{"formula": "yttrium oxytelluride", "sg": "P-3m1", "xc": "PBEsol", "ΔEf [eV per atom]": -2.96}
{"formula": "ordered Cd0.25Hg0.75O", "sg": "Pm", "case": "ε_biax = +1% in the (010) plane", "xc": "r²SCAN+D3(BJ)", "remark": "without LO-TO splitting", "highest phonon wavenumber at q = 0 (without LO–TO splitting) [cm-1]": 577}
{"formula": "Ge1 O6 Sr1 Te1", "sg": "P312", "xc": "r2SCAN", "lowest optical phonon frequency at Γ (imaginary shown as negative) [cm-1]": 126.5, "lattice thermal conductivity (κxx + κyy + κzz)/3 at 300 K [W m⁻¹ K⁻¹]": 9.839, "κL perpendicular to c at 300 K [W m⁻¹ K⁻¹]": 12.08, "c-axis lattice thermal conductivity at 300 K [W m⁻¹ K⁻¹]": 5.358, "κl,avg (300 K, no isotope scattering) [W m⁻¹ K⁻¹]": 10.01}
{"formula": "KAgTe", "sg": "P-6m2", "xc": "PBEsol on HSE06 bands + SOC", "direction-averaged μe at 300 K [cm²/(V s)]": 475.0, "basal-plane electron mobility at 300 K [cm²/(V s)]": 627.9, "electron mobility (∥ c, 300 K) [cm²/(V s)]": 169.2, "300 K hole mobility μp, avg. over crystal directions [cm²/(V s)]": 103.7, "hole mobility perpendicular to the c axis at 300 K [cm²/(V s)]": 147.2, "c-axis hole mobility at 300 K [cm²/(V s)]": 16.59}
{"formula": "In1 Mg5", "sg": "R32", "xc": "PET-MAD-S 1.6 (machine-learned potential)", "cell volume per atom [A^3/atom]": 22.5}
{"formula": "B2 C1 Te1", "sg": "I-42d", "case": "external pressure of 5 GPa", "xc": "r2SCAN", "calculated direct gap Eg,dir [eV]": 0.512}
{"formula": "In4 Sc3 Si2", "sg": "P-62m", "xc": "HSE12s", "electronic DOS in a window of about ±0.2 eV centered on the Fermi energy [states/eV per atom]": 0.437}
{"formula": "Ca1 Cl1 P1 Sr1", "sg": "P3m1", "xc": "RPA@r²SCAN", "ΔEf [eV per atom]": -1.87}
{"formula": "MgMnNi4Au2N2", "sg": "I4/mmm", "xc": "r2SCAN", "remark": "not the ground state", "electronic DOS in a window of about ±0.4 eV centered on the Fermi energy [states/eV per atom]": 0.499, "near-EF spin polarization [%]": -3.70, "maximum phonon frequency at Γ (simulation cell) [cm-1]": 629.9, "largest on-site spin moment [μ_B]": 3.225, "ΔH_mix relative to MgNi2AuN (P4/mmm) and MnNi2AuN (P4/mmm) [meV atom⁻¹]": -28.07}
{"formula": "dimanganese nitride", "sg": "Pnnm", "xc": "r2SCAN", "lattice parameter along the a axis [angstrom]": 4.379, "lattice parameter b [angstrom]": 4.918, "c [angstrom]": 2.780, "calculated density [g/cm^3]": 6.873, "avg. NN distance rNN [angstrom]": 1.951, "average bond length from N to its 6 closest atoms [angstrom]": 1.960, "experiment": "Mn2N (phase not stated): density 6.572 g/cm³ (X-ray density)"}
{"formula": "orthorhombic mercury monoxide", "xc": "PBEsol+D3(BJ)", "remark": "doubtful: it relaxed to a cell whose proportions differ from the given one's by over 8%", "calculated direct gap Eg,dir [eV]": 0.580}
{"formula": "Ba1 O6 Ti1 W1", "sg": "P312", "xc": "r²SCAN+rVV10", "reciprocal of the direction-averaged inverse hole effective mass [mₑ]": 1.072}